DFT results

| formula | symmetry | method | energy of formation [eV per atom] |
|---|---|---|---|
| WTeSe | R3m, rhombohedral | r2SCAN+rVV10 | -0.32 |
| KMg15Zn15GaTe32 | P1 | HSEsol | -0.76 |
| Cu3Mg2SbO6 | C2/m, monoclinic | HSE06 | -1.61 |
| La3CBi | Cmmm | r²SCAN | -0.65 |